Compound, Symmetry, Case, Functional, Result
tetragonal IrGa4Al, "I4/mcm, tetragonal", -, PBEsol, electronic density of states near the Fermi level (within about 0.4 eV) 0.372 states/eV per atom; Voigt–Reuss–Hill shear modulus 33.37 GPa; Hill Young's modulus EH 90.95 GPa; elastic stiffness c11 163.1 GPa; elastic stiffness c12 59.88 GPa; elastic stiffness c13 84.43 GPa
tetragonal SrCuSi3, "I4mm, tetragonal", "In substituting for Si (In_Si) (5-fold site), 1 of 27 replaced", r²SCAN, substitutional energy 0.3 eV
cubic HfIrSn, "F-43m, cubic", "(1 1 0) facet, slab thickness = 4.5 Å", r²SCAN+SOC, WF 4.3 eV
monoclinic NbWPd2Si2, "P21/m, monoclinic", "(0 1 0) facet, slab thickness = 3.7 Å", PBEsol, electronic density of states near the Fermi level (within about 0.2 eV) 0.705 states/eV per atom
hexagonal Sc3AgAl3Ge2, "P-62m, hexagonal", -, LDA, calculated band gap 0.0 eV
rhombohedral Fr3Cu3As2, "R-3m, rhombohedral", "C substituting for As (C_As), 1 of 8 replaced", r²SCAN, calculated largest energy gap near the Fermi level 0.558 eV; calculated ε(lowest unoccupied) − ε(highest occupied) 0.558 eV
orthorhombic V5Cr, "Cmmm, orthorhombic", "Mn substituting for vanadium (Mn_V) (site 2 of 3), doped with 20% manganese", AM05, electronic density of states near the Fermi level (within about 0.4 eV) 0.972 states/eV per atom
monoclinic Pb6S5Te, "C2/m, monoclinic", -, HSE06, volume per atom 28 Å³/atom
tetragonal ordered Ta2W2.5Mo0.5, "P4/mmm, tetragonal", "(1 1 0) facet, slab thickness = 6.8 Å", PBEsol, WF 4.8 eV
rhombohedral Sr2RhZn, "R3m, rhombohedral", "neutral Zn vacancy (V_Zn), 28-atom simulation cell, with respect to the elemental phases", r²SCAN, E_form 1.5 eV
KCaBrI2, P21/m, -, PBEsol, reciprocal of the direction-averaged inverse hole effective mass 1.383 m_0; Voigt–Reuss–Hill shear modulus 3.50 GPa; Hill Young's modulus EH 9.09 GPa; Hill-averaged Poisson ratio 0.299; longitudinal sound speed in the polycrystalline material 1.887 km/s
monoclinic Cd3Mg3Se5Te, "Cm, monoclinic", -, PET-MAD-S 1.6+D3(BJ) (machine-learned potential), Voigt–Reuss–Hill shear modulus 15.86 GPa; Hill Young's modulus EH 42.83 GPa; highest zone-center phonon frequency of the computed cell 307.3 cm⁻¹; Hill-averaged Poisson ratio 0.350; longitudinal sound speed in the polycrystalline material 3.869 km/s; vt (polycrystal) 1.860 km/s
VTlF2, -, "(11-20) slab, thickness: approx. 10 Å, indexing: ordered cell", HSE06, WF 2.8 eV
PbSi4, Imm2, -, v2-sregTM, electronic density of states near the Fermi level (within about 0.4 eV) 0.092 states/eV per atom
tetragonal Mn2Fe3, "P4/mmm, tetragonal", -, MVS, electronic density of states near the Fermi level (within about 0.4 eV) 0.802 states/eV per atom; spin polarization P close to the Fermi level -60.47 %; maximum site-projected spin moment 3.534 Bohr magnetons
NaRuBi2O6, R3, "neutral Na interstitial, 30-atom cell, from the pure elements", PBEsol, E_form -0.3 eV